{"formula": "Mg3Y3Hg3TlIn2", "sg": "Imm2, orthorhombic", "case": "+1.5% shear, axes [010] and [001]", "xc": "r2SCAN", "nearest-neighbor distance averaged over all atoms [Å]": 3.092, "smallest first-neighbour distance of magnesium [Å]": 3.051, "maximum first-shell Mg–neighbour separation r_max [Å]": 3.213}